Calculated properties

We ran r²SCAN on TiAl3 (titanium trialuminide) in I4/mmm, tetragonal (D022 structure, in shear on (001) along [110], other stresses relaxed) (remark: past the first instability in r2SCAN) and found that its relative volume change at 21% shear strain is 3.8 %, its relative volume change at 22.8% shear strain is 4.4 %, its relative volume change at 24.5% shear strain is 5.0 % and its relative volume change at 28% shear strain is 6.3 %. We ran r²SCAN on Ti2N (dititanium nitride) in P4_2/mnm, tetragonal (anti-rutile-type structure, in tension along [100], other stresses relaxed) and found that its relative change in volume ΔV/V0 under 15% tensile strain is 5.7 %, its relative change in volume ΔV/V0 under 17.5% tensile strain is 7.0 %, its relative change in volume ΔV/V0 under 20% tensile strain is 8.5 %, its relative change in volume ΔV/V0 under 22.5% tensile strain is 10.1 %, its relative change in volume ΔV/V0 under 25% tensile strain is 11.9 % and its relative change in volume ΔV/V0 under 27.5% tensile strain is 13.6 %.